compound	symmetry	system	theory	electron affinity [eV]
Al$_2$PAs	P-4m2, tetragonal	(100) surface, t$_{film}$ = 9.9 Å	HSE06 hybrid DFT	4.4